DFT results

MACE-MPA-0+D3(BJ) (machine-learned potential) gives tetragonal GaSb (P42/mnm) a minimum optical phonon frequency ω_min at the Γ point (imaginary modes negative) of 22.50 cm^-1.
hybrid DFT (HSE06) predicts that tetragonal Zr3Mg (I4/mmm) has a minimum optical phonon frequency ω_min at the Γ point (imaginary modes negative) of 72.73 cm^-1.
DFT-PBEsol gives Y3PdAg2 (P4/mmm) (at 0.5 GPa) a minimum optical phonon frequency ω_min at the Γ point (imaginary modes negative) of 60.47 cm^-1.
DFT-PBEsol gives Mo2Pt3Ag3 (Amm2) a minimum optical phonon frequency ω_min at the Γ point (imaginary modes negative) of 66.71 cm^-1.
DFT (r2SCAN) gives cubic BiAuSrBa (F-43m) a minimum optical phonon frequency ω_min at the Γ point (imaginary modes negative) of 36.41 cm^-1.
PET-OMAD-S (machine-learned potential) predicts that HgZn5S4Te2 (R3) has a minimum optical phonon frequency ω_min at the Γ point (imaginary modes negative) of 40.69 cm^-1.
PET-OMAD-S (machine-learned potential) gives orthorhombic Ga2InNAs2 (Imm2) a minimum optical phonon frequency ω_min at the Γ point (imaginary modes negative) of 55.09 cm^-1.
PET-OMat-S (machine-learned potential) predicts that rhombohedral AlZnSr2 (R3m) has a minimum optical phonon frequency ω_min at the Γ point (imaginary modes negative) of 64.11 cm^-1.
r2SCAN+D3(BJ)-ATM gives orthorhombic GaScO3 (Pcca) a minimum optical phonon frequency ω_min at the Γ point (imaginary modes negative) of 90.19 cm^-1, an average ε∞ of 4.040 and an orientationally averaged refractive index in the long-wavelength limit of 2.010.
DFT-PBEsol predicts that GaAlAsSb (Pmm2) (at 4.5 GPa) has a minimum optical phonon frequency ω_min at the Γ point (imaginary modes negative) of 52.32 cm^-1, an average κL at room temperature of 24.21 W/(m K) and an orientation-averaged phonon thermal conductivity at room temperature for isotopically pure material of 24.60 W/(m K).
DFT (r2SCAN) predicts that Zn2LaS3 (P-3m1) has a minimum optical phonon frequency ω_min at the Γ point (imaginary modes negative) of -37.98 cm^-1.
hybrid DFT (HSE06) predicts that MgLaMn2Al (I-4m2) (remark: doubtful: it relaxed to a cell whose proportions differ from the given one's by over 8%) has a minimum optical phonon frequency ω_min at the Γ point (imaginary modes negative) of 89.66 cm^-1.